Simulation summary

GGA-PBEsol run on H diffusion along the Σ3 (112)[1-10] symmetric tilt grain boundary in bcc Nb (remark: the same calculation in r2SCAN missed its lab check) finished: E_seg relative to the most stable bulk Nb site (negative = bound) = 0.00 eV